Simulation summary

GGA-PBEsol predicts that Ti17Sn in Cmme (far pair) has a density of states within about 0.4 eV of the Fermi level of 1.128 states/eV per atom and an interaction energy of the pair (negative for attraction) of 0.098 eV.

r2SCAN+D3(BJ) predicts that a (001) slab of monoclinic ordered In0.5Ga0.5AlO3 in C2/c, No. 15 (7.8 Å slab) has an electron affinity of 4.99 eV.

vdW-DF3-opt2 gives a (001) slab of orthorhombic Ga2PtZr in Pnma, No. 62 (4.9 Å slab) a work function of 4.62 eV.

rVV10 predicts that a sheet of Ga2SeS in Pm (1 layer) (remark: doubtful) has a hole mass (harmonic mean over directions) of 2.803 m_e.

r²SCAN predicts that Li substituting for Si in α-quartz SiO2 in P3221 (8.33% Li) has a lattice constant a of 4.955 Å, a lattice constant c of 5.393 Å, a mean distance from the doped site to its 4 nearest neighbours of 1.844 Å and a change in volume per atom of 1.450 %.

WC gives tetragonal AlCuSc2 in P4/mmm, No. 123 a density of states within about 0.4 eV of the Fermi level of 0.744 states/eV per atom.

LDA gives a neutral N vacancy (site 1 of 4) in Y6ScGaN8 in P2/m (32-atom cell, from the pure elements) (remark: doubtful: it includes the strain energy of another functional's geometry) a formation energy of 2.99 eV.

GGA-PBEsol gives a Nb_W center (next to 2 Ge and 8 Si) in tetragonal ordered W0.5Mo0.5Ge0.5Si1.5 in P4/mmm, No. 123 (1 out of 8) a substitution energy of -0.67 eV.

r2SCAN+rVV10 gives a (10-10) slab of rhombohedral Ni2BaSi in R-3m, No. 166 (11.6 Å slab) a density of states within about 0.2 eV of the Fermi level of 0.661 states/eV per atom.

r²SCAN gives a Re_Mn center in a sheet of Mn2MgO8 (1 out of 6) a calculated widest gap near the Fermi level of 2.211 eV and a calculated gap between filled and empty levels of 2.211 eV.

MACE-MPA-0 (machine-learned potential) predicts that the (11-20) surface of YAlCO in P63mc (6.9 Å film) has a surface energy of 1.52 J/m².

r²SCAN gives an I_Se center (site 2 of 4) in hexagonal Mo3TiSe8 in P-6m2, No. 187 (1 out of 24) (remark: doubtful: it includes the strain energy of another functional's geometry) a substitution energy of 1.60 eV.